According to PET-OMat-S (machine-learned potential), CsI2Cl in R-3m has an alloy formation enthalpy from the R-3m parent compounds CsCl3 and CsI3 of 98.71 meV atom⁻¹.